DFT results

1. K2IrCl4F2 [C2/m, #12]: r2SCAN size of the spin moment per iridium atom with spin-orbit interaction included 0.02 μ_B, total spin magnetic moment with spin-orbit coupling 0.06 μB per formula unit
2. yttrium oxytelluride [I4/mmm, #139], yttrium interstitial (Y_i): r2SCAN with HSE06 band edges (remark: further charges may be stable) double donor level (2+/1+) below Ec 0.19 eV
3. AgCd2InSe4 [I-42m, #121]: r2SCAN+rVV10 and r2SCAN polaron mass for holes 0.48 mₑ
4. Pd2As [Cmc21, #36], p-type transport: HSE06+SOC S (900 K, doping 1e+20 cm⁻³) 1 μV K⁻¹
5. Hf3Co2Ir [P4/mmm, #123]: r2SCAN EFG Vzz (Ir) -15.2 ×10²¹ V/m², ηQ(Ir) 0.00
6. Sc3HfPt4 [Pmmm]: r2SCAN EFG Vzz (Hf) 5.53 ×10²¹ V/m², ηQ(Hf) 0.35, absolute value of the nuclear quadrupole coupling constant of hafnium 451 MHz, frequency of the uppermost Hf NQR line 95.4 MHz
7. Sb4O5Br2 [P21/c, #14], p-type transport: r2SCAN+SOC maximum power factor divided by relaxation time at 300 K 12 ×10¹⁰ W/(m K² s), maximum power factor divided by relaxation time at 600 K 26 ×10¹⁰ W/(m K² s), maximum power factor divided by relaxation time at 900 K 36 ×10¹⁰ W/(m K² s)
8. Ni2Pt5Cu2 [C2/m, #12]: r2SCAN+SOC magnetocrystalline anisotropy energy per unit volume 0.15 MJ/m³, magnetocrystalline anisotropy energy 0.058 meV per magnetic atom
9. ScPd4Au [Cmmm, #65], 197Au Mössbauer effect: r2SCAN Mössbauer quadrupole splitting of gold -1.83 mm/s, EFG Vzz (Au) -17.3 ×10²¹ V/m², ηQ(Au) 0.03
10. TiAuGa [Immm, #71]: r2SCAN EFG Vzz (Au) 15.9 ×10²¹ V/m², ηQ(Au) 0.41
11. yttrium diselenide [P21/c, #14], free carriers (electrons): HSE06+SOC maximum power factor divided by relaxation time at 900 K 28 ×10¹⁰ W/(m K² s)
12. Y2V2Fe15 [R-3m]: r2SCAN+SOC orbital moment per Y atom (M ∥ c) -0.008 μ_B, orbital moment μL of Y for spins parallel to the a axis -0.006 μ_B
13. LaPdSbO6 [P312], Sb on Pd's site, in equilibrium with the phases into which the crystal would decompose: r2SCAN with HSE06 band edges (remark: further charges may be stable) defect formation energy of the 0 charge state for EF at the valence band edge 0.07 eV
14. NiPt2Se6 [C2/m, #12]: r2SCAN+SOC (remark: The undoped crystal's own electrons and holes change the coefficient by 10 μV/K or more up to 10²⁰ per cm³ at 300 K, up to 10²⁰ at 600 K and up to 10²¹ at 900 K, and the second set's often at heavier doping and lower temperature too. Those values, of which some even have their sign reversed, hang on the overlap, and on giving electrons and holes the same relaxation time. r2SCAN can close a real gap. HSE06 gives these bands a gap of 0.11 eV) intrinsic Seebeck coefficient at 300 K with DOS scattering 1 μV K⁻¹
15. NbMnGe [P-62m, #189]: r2SCAN+SOC orbital moment per Mn atom (M ∥ c) 0.024 μ_B, Nb orbital moment for magnetization along [210] -0.006 μ_B, Mn orbital moment for magnetization along [210] 0.022 μ_B
16. Ta2Ru3Pt2 [C2/m, #12]: r2SCAN ηQ(Ta) 0.63, EFG Vzz (Pt) 5.27 ×10²¹ V/m², ηQ(Pt) 0.24
17. Ag2PtO4 [C2/m, #12]: HSE06 calculated bandgap 0.2 eV
18. I41/amd Mg2NF(001) on Fm-3m PbS(100): r2SCAN+rVV10 with HSE06 band edges (remark: this method missed its lab check) conduction band offset ΔEc (positive if lower in PbS) 1.97 eV
19. Y2CoNi3P4 [P-4m2, #115]: r2SCAN+SOC orbital moment per Y atom (M ∥ c) -0.004 μ_B, orbital moment μL of Y for spins parallel to the a axis -0.003 μ_B, orbital moment μL of Co for spins parallel to the a axis 0.036 μ_B
20. Rb2ScNpS4 [P2/m, #10]: HSE06 calculated bandgap 1.3 eV
21. SrCuNpS3 [Cmcm, #63]: r2SCAN number of electrons in occupied 3d states per Cu atom 9.7, occupied Cu 3d band centre relative to the VBM -2.92 eV, number of electrons in occupied 6d states per Np atom 2.1, number of electrons in occupied 5f states per Np atom 4.2, occupied Np 5f band centre relative to the VBM -0.69 eV, number of electrons in occupied 3p states per S atom 4.9
22. sellaite (magnesium difluoride), interstitial copper (Cu_i): r2SCAN with HSE06 band edges (remark: further charges may be stable) triple donor level (3+/2+) above Ev 0.35 eV, transition level (1+/1−) above Ev 7.76 eV, transition level (1+/1−) below Ec 1.71 eV
23. La3IrIn3Ge2 [P-62m, #189], 193Ir Mössbauer effect: r2SCAN Mössbauer quadrupole splitting of iridium 1.09 mm/s, EFG Vzz (Ir) 7.08 ×10²¹ V/m², ηQ(Ir) 0.00
24. FeNi3Cu [P21/m]: r2SCAN+SOC magnetocrystalline anisotropy energy per unit volume 0.088 MJ/m³, magnetocrystalline anisotropy energy 0.0076 meV per magnetic atom